Tl₃SO₄F in P-43m / DFT (PBEsol) / electron band mass 0.30 m₀
BePb₃STe₃ in R3m / DFT (PBEsol) / electron band mass 1.43 m₀